{"compound": "GeSi7C2", "space_group": "R3m", "system": "-3% biaxial strain in the (0001) plane", "method": "PBEsol", "remark": "without LO-TO splitting", "highest optical phonon frequency at Γ [cm⁻¹]": 748}
{"compound": "Cd2AlBiO6", "space_group": "R3", "method": "MACE-MPA-0 (machine-learned potential)", "remark": "without LO-TO splitting", "highest optical phonon frequency at Γ [cm⁻¹]": 588}
{"compound": "K3H2F", "space_group": "I4/mmm", "method": "PBEsol", "remark": "without LO-TO splitting", "highest optical phonon frequency at Γ [cm⁻¹]": 721}
{"compound": "ZrHf2SSe5", "space_group": "P3m1", "system": "-1.5% uniaxial strain along [11-20], other dimensions held", "method": "rVV10", "remark": "without LO-TO splitting", "highest optical phonon frequency at Γ [cm⁻¹]": 305}
{"compound": "ScZr2MgN", "space_group": "P4/mmm", "method": "HISS", "remark": "without LO-TO splitting", "highest optical phonon frequency at Γ [cm⁻¹]": 537}
{"compound": "NbVN", "space_group": "P31m", "method": "MACE-MPA-0 (machine-learned potential)", "remark": "without LO-TO splitting", "highest optical phonon frequency at Γ [cm⁻¹]": 550}
{"compound": "Hg2Zn3S2Te3", "space_group": "R3m", "method": "r2SCAN", "remark": "without LO-TO splitting", "highest optical phonon frequency at Γ [cm⁻¹]": 317}
{"compound": "HgInAlTe4", "space_group": "I-4", "method": "PBEsol", "remark": "without LO-TO splitting", "highest optical phonon frequency at Γ [cm⁻¹]": 310}
{"compound": "Li6As2O6SeS", "space_group": "R3", "method": "r2SCAN", "remark": "without LO-TO splitting", "highest optical phonon frequency at Γ [cm⁻¹]": 1045}
{"compound": "Sc3In2N5", "space_group": "Immm", "method": "r2SCAN", "remark": "without LO-TO splitting", "highest optical phonon frequency at Γ [cm⁻¹]": 618}
{"compound": "NaLa2C3O9F", "space_group": "P-6m2", "method": "SevenNet-l3i5 (machine-learned potential)", "remark": "without LO-TO splitting", "highest optical phonon frequency at Γ [cm⁻¹]": 1460}
{"compound": "RbLi2Bi", "space_group": "Fm-3m", "method": "LDA", "remark": "without LO-TO splitting", "highest optical phonon frequency at Γ [cm⁻¹]": 241}
{"compound": "FeSi2", "space_group": "Fm-3m", "system": "+1% biaxial strain in the (111) plane, other dimensions held", "method": "r2SCAN", "remark": "without LO-TO splitting", "highest optical phonon frequency at Γ [cm⁻¹]": 312}
{"compound": "MgHg5S3Se3", "space_group": "P3m1", "method": "PET-MAD-S 1.6+D3(BJ) (machine-learned potential)", "remark": "without LO-TO splitting", "highest optical phonon frequency at Γ [cm⁻¹]": 305}
{"compound": "pyrochlore Sc2Si2O7", "space_group": "Fd-3m", "system": "at 8 GPa", "method": "PBEsol", "remark": "without LO-TO splitting", "highest optical phonon frequency at Γ [cm⁻¹]": 894}
{"compound": "BaHfPb2O6", "space_group": "P4mm", "method": "SevenNet-l3i5 (machine-learned potential)", "remark": "doubtful: it relaxed to a cell whose proportions differ from the given one's by over 8%; without LO-TO splitting", "highest optical phonon frequency at Γ [cm⁻¹]": 663}
{"compound": "InGaAl4P6", "space_group": "P3m1", "method": "r2SCAN", "remark": "without LO-TO splitting", "highest optical phonon frequency at Γ [cm⁻¹]": 471}
{"compound": "Mg2Zn2SSe3", "space_group": "R3m", "system": "on the lattice of Cd2Zn2SSe3", "method": "MACE-MPA-0 (machine-learned potential)", "remark": "without LO-TO splitting", "highest optical phonon frequency at Γ [cm⁻¹]": 331}
{"compound": "Sc5Ni3", "space_group": "P4/mmm", "method": "PBEsol", "remark": "without LO-TO splitting", "highest optical phonon frequency at Γ [cm⁻¹]": 259}
{"compound": "ScCu4In", "space_group": "F-43m", "system": "+1.6% uniaxial strain along [001]", "method": "PET-OMat-S (machine-learned potential)", "remark": "without LO-TO splitting", "highest optical phonon frequency at Γ [cm⁻¹]": 292}
{"compound": "Br2ICl", "space_group": "C2/m", "system": "+3% biaxial strain in the (001) plane, other dimensions held", "method": "HSE06+D3", "remark": "without LO-TO splitting", "highest optical phonon frequency at Γ [cm⁻¹]": 277}
{"compound": "TaW4", "space_group": "I4/m", "method": "r2SCAN", "remark": "without LO-TO splitting", "highest optical phonon frequency at Γ [cm⁻¹]": 217}
{"compound": "O1-NiO2", "space_group": "P-3m1", "system": "+3.6% shear strain between [1-100] and [0001]", "method": "rVV10", "remark": "doubtful: it relaxed to a cell whose proportions differ from the given one's by over 8%; without LO-TO splitting", "highest optical phonon frequency at Γ [cm⁻¹]": 617}
{"compound": "Ba3Al3Ge2SbO14", "space_group": "P321", "method": "SevenNet-l3i5+D3(BJ) (machine-learned potential)", "remark": "without LO-TO splitting", "highest optical phonon frequency at Γ [cm⁻¹]": 830}
{"compound": "ZrAuCu4", "space_group": "F-43m", "system": "-1.6% biaxial strain in the (111) plane", "method": "r2SCAN", "remark": "without LO-TO splitting", "highest optical phonon frequency at Γ [cm⁻¹]": 343}
{"compound": "BaIr2Sn2", "space_group": "I4/mmm", "method": "HSE06", "remark": "without LO-TO splitting", "highest optical phonon frequency at Γ [cm⁻¹]": 209}
{"compound": "TlYTe2", "space_group": "R3m", "method": "BLYP", "remark": "without LO-TO splitting", "highest optical phonon frequency at Γ [cm⁻¹]": 156}
{"compound": "BaYS2F", "space_group": "P4/mmm", "method": "PET-MAD-S 1.6+D3(BJ) (machine-learned potential)", "remark": "without LO-TO splitting", "highest optical phonon frequency at Γ [cm⁻¹]": 457}
{"compound": "Ta5W", "space_group": "Cmmm", "method": "PET-OMat-S (machine-learned potential)", "remark": "without LO-TO splitting", "highest optical phonon frequency at Γ [cm⁻¹]": 169}
{"compound": "Sc2InAlC", "space_group": "P4/mmm", "method": "PET-OMAD-S (machine-learned potential)", "remark": "without LO-TO splitting", "highest optical phonon frequency at Γ [cm⁻¹]": 737}
{"compound": "CdSnSSe", "space_group": "R-3m", "system": "on the lattice of PbSnSSe", "method": "PBEsol", "remark": "without LO-TO splitting", "highest optical phonon frequency at Γ [cm⁻¹]": 193}
{"compound": "Ba2IrZnN", "space_group": "P4/mmm", "system": "-2% uniaxial strain along [110]", "method": "N12", "remark": "without LO-TO splitting", "highest optical phonon frequency at Γ [cm⁻¹]": 853}